Simulation summary

When Mn4C(310) surface (space group Pm-3m) is calculated with DFT (r2SCAN), the E_surf is 2.1 J/m².
When the (321) surface of CsCl-type YSb (space group Pm-3m) is calculated with r²SCAN+rVV10, the E_surf is 0.5 J/m².
We ran DFT (r2SCAN) on the (211) surface of Cd8Se7S (space group F-43m) and found that its E_surf is 0.6 J/m².
We ran DFT (r2SCAN) on the (010) surface of Bi7CoAl8(BO3)16 (space group C2) (remark: may be polar) and found that its E_surf is 0.9 J/m².
When Na2PtS2(001) surface (space group Cmc21) is calculated with r²SCAN+rVV10, the E_surf is 0.4 J/m².
When Sr8Ga8O19(120) surface (space group Cm) is calculated with DFT (r2SCAN) (remark: may be polar), the E_surf is 1.2 J/m².
We ran DFT (r2SCAN) on BiGa7Nb8O32(021) surface (space group Cm) and found that its E_surf is 0.8 J/m².
When the (110) surface of BeGeP2 (space group I-42d) is calculated with DFT (r2SCAN), the E_surf is 1.1 J/m².
When ordered Tl3Te1.5S0.5(010) surface (space group P21/c) is calculated with DFT (r2SCAN), the E_surf is 0.0 J/m².
When ordered AgAlTe0.5Se1.5(20-1) surface (space group C2) is calculated with r²SCAN+rVV10, the E_surf is 0.5 J/m².
We ran r²SCAN+rVV10 on KScO2(10-11) surface (space group R-3m) and found that its E_surf is 1.1 J/m².
When ordered Hf0.75Ti0.25SnO3(010) surface (space group Pm) is calculated with DFT (r2SCAN), the E_surf is 1.1 J/m².